First-principles data

a-InGaZnO$_{4}$ obtained at a quenching rate of 270 K ps⁻¹, O atom (bonded to 1 In and 3 Zn; 3.09 Å from the defect) at an O vacancy holding two H (charge 0; as two H on metals; the missing O was bonded to 3 Zn; nearest metals Zn at 1.6 Å, Zn at 2.1 Å, Zn at 2.3 Å, Zn at 3.1 Å and In at 3.7 Å) / HSE06 on r²SCAN geometries (remark: such values missed their lab check; a learned potential made the glass) / ¹⁷O quadrupolar coupling constant C_Q: -1.33 MHz
amorphous In-Ga-Zn oxide (In:Ga:Zn = 4:2:3), O atom (bonded to 2 In and 2 Zn; 3.38 Å from the defect) at interstitial H (charge -1; as H on metal; nearest metals In at 1.7 Å, In at 2.4 Å, In at 3.1 Å, Zn at 3.3 Å and Zn at 3.6 Å) / LAK on r²SCAN geometries (remark: such values missed their lab check; a learned potential made the glass; usually not the lowest form at this charge) / ¹⁷O quadrupolar coupling constant C_Q: -2.53 MHz
amorphous indium gallium zinc oxide with an atomic ratio of In:Ga:Zn = 10:1:1, O atom (bonded to 3 In and 1 Ga; to 2 In and 1 Ga without the defect; 2.83 Å from the defect) at an O vacancy holding one H (charge -1; as H on metal; the missing O was bonded to 2 In and 1 Ga; nearest metals Ga at 2.0 Å, In at 2.7 Å, In at 3.0 Å, In at 3.1 Å and In at 3.4 Å) / LAK on r²SCAN geometries (remark: such values missed their lab check; a learned potential made the glass; it may ionize in a larger cell; metals trap two of the electrons, and in HSE06 such forms are almost never as stable as charge +1; includes a lasting rearrangement of the glass) / ¹⁷O quadrupolar coupling constant C_Q: 2.26 MHz